DFT results

LAK on r2SCAN geometries run on amorphous Ga-Zn-O with Ga:Zn = 1:5, O atom (bonded to 1 Ga and 2 Zn; 3.31 Å from the defect) at an O vacancy (charge 0; the missing O was bonded to 4 Zn; nearest metals Zn at 1.6 Å, Zn at 1.7 Å, Zn at 1.7 Å, Zn at 2.0 Å and Zn at 3.1 Å) (remark: such values missed their lab check; a learned potential made the glass) finished: quadrupole coupling C_Q of ¹⁷O = 4.94 MHz
r2SCAN with semicore states run on a-InGaZnO (In:Ga:Zn = 1:4:1), O atom (bonded to 1 In and 2 Ga at 1.85 to 2.04 Å), sample 3, generated by quenching, no defect introduced (remark: such values missed their lab check; a learned potential made the glass) finished: quadrupole coupling C_Q of ¹⁷O = 5.65 MHz
LAK on r2SCAN geometries run on amorphous Ga-Zn-O with Ga:Zn = 2:1, O atom (bonded to 2 Ga and 1 Zn; 3.64 Å from the defect) at interstitial H (charge +1; as a hydroxyl; nearest metals Ga at 2.5 Å, Zn at 2.6 Å, Ga at 3.2 Å, Zn at 3.3 Å and Ga at 3.3 Å) (remark: such values missed their lab check; a learned potential made the glass; includes a lasting rearrangement of the glass) finished: quadrupole coupling C_Q of ¹⁷O = 3.89 MHz
r2SCAN with semicore states run on amorphous In-Zn oxide (In:Zn = 1:1), O atom (bonded to 3 In and 1 Zn at 2.05 to 2.22 Å), defect-free, quenched sample 6 (remark: such values missed their lab check; a learned potential made the glass; the sign means little, as η is near 1) finished: quadrupole coupling C_Q of ¹⁷O = -3.03 MHz
LAK on r2SCAN geometries run on a-InGaZnO (In:Ga:Zn = 3:2:1), O atom (bonded to 1 Ga and 2 Zn; to 1 In, 1 Ga and 2 Zn without the defect; 2.84 Å from the defect) at an O vacancy holding one H (charge -1; as H on metal; the missing O was bonded to 1 In, 1 Ga and 2 Zn; nearest metals Ga at 1.8 Å, Zn at 2.1 Å, In at 2.4 Å, Zn at 2.7 Å and Ga at 3.2 Å) (remark: such values missed their lab check; a learned potential made the glass; it may ionize in a larger cell; metals trap two of the electrons, and in HSE06 such forms are almost never as stable as charge +1) finished: quadrupole coupling C_Q of ¹⁷O = 2.44 MHz
LAK on r2SCAN geometries run on amorphous In-Ga-O with In:Ga = 1:5, O atom (bonded to 1 In and 2 Ga; 3.09 Å from the defect) at an O vacancy (charge +2; the missing O was bonded to 1 In and 2 Ga; nearest metals Ga at 2.2 Å, Ga at 2.4 Å, Ga at 2.8 Å, Ga at 2.8 Å and In at 2.9 Å) (remark: such values missed their lab check; a learned potential made the glass) finished: quadrupole coupling C_Q of ¹⁷O = -3.89 MHz
r2SCAN with semicore states run on a-InGaZnO (In:Ga:Zn = 2:1:3), O atom (bonded to 2 In, 1 Ga and 1 Zn at 1.84 to 2.36 Å), sample 5, generated by quenching, no defect introduced (remark: such values missed their lab check; a learned potential made the glass) finished: quadrupole coupling C_Q of ¹⁷O = 2.33 MHz
LAK on r2SCAN geometries run on amorphous In-Ga-O with In:Ga = 3:1, O atom (bonded to 3 In and 1 Ga at 1.85 to 2.26 Å), sample 8, generated by quenching, no defect introduced (remark: such values missed their lab check; a learned potential made the glass) finished: quadrupole coupling C_Q of ¹⁷O = -2.87 MHz